Computed values

Formula & Symmetry & Theory & ΔE_f [eV/atom] \\
\hline
Li6Cu2In & Immm & SevenNet-l3i5 (machine-learned potential) & -0.12 \\